Simulation summary

r2SCAN predicts that CaAgAsO4 (space group I-4) has a K_0 of 50 GPa. PBEsol gives Hf3NbC2N2 (space group P4/mmm) a K_0 of 281 GPa. PET-OMat-S (machine-learned potential) gives CdHgSeTe (space group P3m1) a K_0 of 37 GPa. PET-OMAD-S (machine-learned potential) gives Ga2Te3 (space group Imm2) a K_0 of 27 GPa. PBEsol predicts that MoCuAl (space group P4/nmm) has a K_0 of 170 GPa. PBEsol predicts that Hf2GaN (space group P6_3/mmc) has a K_0 of 172 GPa. MACE-MPA-0+D3(BJ) (machine-learned potential) gives Rb3NaAuICl2 (space group Pm) a K_0 of 17 GPa. GAM gives MgZnSi (space group F-43m) a K_0 of 66 GPa. MACE-MPA-0 (machine-learned potential) predicts that MgCuGa (space group I4mm) (remark: doubtful: it relaxed to a cell whose proportions differ from the given one's by over 8%) has a K_0 of 59 GPa. PBEsol predicts that MgHg2Te3 (space group Cmc2_1) has a K_0 of 39 GPa. PBEsol gives NaGaGeO4 (space group I-4) a K_0 of 48 GPa. PET-MAD-S 1.6 (machine-learned potential) predicts that ZnLaYAl (space group F-43m) has a K_0 of 55 GPa. PBEsol gives HfCuSiP (space group P4/nmm) a K_0 of 157 GPa. PBEsol gives NbRh3Ge2 (space group P4/mmm) a K_0 of 221 GPa. HSE06 gives Cd2Si2P3As (space group C2) a K_0 of 79 GPa. PET-OMAD-S (machine-learned potential) gives CaZn2In (space group Fm-3m) a K_0 of 51 GPa.